Simulation summary

| Formula | Space group | System | Functional | Remark | Result |
|---|---|---|---|---|---|
| am-InGaZnO₄ | - | O atom (of a hydroxyl; neighbours Zn at 2.04 Å (which has 3 O), Ga at 2.06 Å (5 O), Ga at 2.20 Å (5 O); H at 0.977 Å; 0.98 Å from the defect) at interstitial H (charge -1; as a hydroxyl; nearest metals Ga at 2.2 Å, Zn at 2.4 Å, Ga at 2.4 Å, In at 2.9 Å and Ga at 3.0 Å) | LAK on r²SCAN geometries | such values missed their lab check; a learned potential made the glass; metals trap two of the electrons, and in HSE06 such forms are almost never as stable as charge +1; includes a lasting rearrangement of the glass | NQCC C_Q for ¹⁷O -5.12 MHz; asymmetry parameter η of the electric field gradient tensor 0.47 |
| Si(111) with a full monolayer of Cl, one bound to each top Si atom | - | C atom (in CH3; bonded to 3 H, and to Si of the surface) of reacted AlMe3 (split into C2H6AlCl (with Cl from the slab, with no bond to the surface) and CH3 (on Si)), areal coverage of 0.87 per square nanometer | r²SCAN ΔSCF on r²SCAN+rVV10 geometries | its lab check passed, but had no case like this; other products may be lower | C 1s binding energy (referenced to the vacuum level of the adsorbate-free surface, calibrated to one measured line) 289.22 eV |
| alpha-quartz SiO2 | P3221 | N on O's site next to interstitial Cu, charge +1, spin 1/2, about C1 symmetry, nucleus: Si with 3 O at 1.60 to 1.64 Å and 1 N at 1.68 Å, 2.77 Å from the atom with the most spin, mean of 2 alike | HSE06 | the isotropic part lacks core polarization | ²⁹Si principal hyperfine coupling constant (smallest in magnitude) 11.0 MHz; intermediate-magnitude principal value of the ²⁹Si hyperfine tensor 12.6 MHz; silicon-29 hyperfine interaction along the principal axis of strongest coupling 13.3 MHz |
| monoclinic HfO2 | P21/c | vacancy of Hf next to a vacancy of O, charge -3, spin 1/2, on the O site with 3 Hf at a mean 2.08 Å, about C1 symmetry, nucleus: Hf with 6 O at 2.04 to 2.24 Å, 3.38 Å from the atom with the most spin | PBEsol on HSE06 geometries | hardly checked against measurements for such a metal; the orbital term is left out, and may be large; the isotropic part lacks core polarization | isotropic component of the ¹⁷⁷Hf hyperfine tensor 158 MHz; ¹⁷⁷Hf anisotropic hyperfine parameter b (A∥ = a + 2b) 11.6 MHz |
| bare ruthenium(0001) | - | reaction Ru(EtCp)2 → C14H17Ru* + H* (by C-H scission; Ru(EtCp)2 = bis(ethylcyclopentadienyl)ruthenium) at a full inhibitor layer of benzotriazole (bound by benzotriazole → C6H5N3*; 1.9 per nm²), 1.57 nm² surface unit cell, gas-phase pressure of 10 Pa | transition-state theory on optB88-vdW//r²SCAN+rVV10 | not checked against measurements; assumes that the H is carried off; with estimated vibrations | log10 of the net rate per site in s⁻¹ at 150 °C, ignoring competing reactions 4.2; log10 of the net rate per site in s⁻¹ at 250 °C, ignoring competing reactions 4.1; log10 of the net rate per site in s⁻¹ at 350 °C, ignoring competing reactions 4.0 |
| reaction Mo((CH3)3CN)2(N(CH3)2)2* → Mo(CH3C(CH2)(CH3)N)((CH3)3CN)(N(CH3)2)2* + H* on Mo(110) precovered with 9.1 O per nm² | - | in-plane cell area 1.75 nm² | RPBE//rev-vdW-DF2 | - | apparent activation barrier, referenced to the gas-phase reactant 3.35 eV; coverage-induced shift of the transition-state energy from its clean-surface value, both relative to the gas phase 2.84 eV |
| OH-terminated amorphous Al₂O₃ (7.2 OH nm⁻²) | - | reaction O-H* + Hf(MeCp)2Me(OMe) → O-Hf(MeCp)2(OMe)* + CH4 (Hf(MeCp)2Me(OMe) = methoxo(methyl)bis(methylcyclopentadienyl)hafnium), 2.22 nm² surface unit cell, gas-phase pressure of 10 Pa | transition-state theory on HSE06-D3(BJ)//r²SCAN+rVV10 | r2SCAN+rVV10 missed its lab check on sticking probabilities; one patch of a glass that a learned potential made; the slab has a lower form | log10 of the backward rate constant (s⁻¹) at 250 °C -9.7; log10 of the reaction probability at 250 °C -2.1 |
| 4H-silicon carbide | - | hydrogen atom occupying a carbon lattice site (H(C)), at the 2a Wyckoff position, CN = 4 (Si), d_avg = 1.89 Å, Δμi = 0 for all exchanged species, referenced to the pure elements | rev-vdW-DF2 with HSE06 band edges | not checked against measurements | defect formation energy E^f for a mid-gap Fermi level 4.13 eV; defect charge state q (EF at midgap) 1 e |